Simulation summary

Formula  Symmetry  System  Method  Calculated band gap [eV]  measured
aluminium nitride  Fm-3m, #225  -2% biaxial strain in the (001) plane  r²SCAN  5.24  unstrained AlN (phase not stated): band gap = 6.2 eV (extrapolated to 0 K, Varshni fit)